Calculated properties

| compound | space group | functional | Ca–neighbour distance averaged over the 7 closest atoms [angstrom] |
|---|---|---|---|
| CaF5Ti | C2/c | hybrid DFT (HSE06) | 2.344 |